* orthorhombic Pb4HfZrSn2O12 [Amm2]: AM05 (remark: doubtful: it includes the strain energy of another functional's geometry) energy of mixing from Pb2ZrSnO6 and Pb2HfSnO6 in the Pmm2 structure 0.161 meV/atom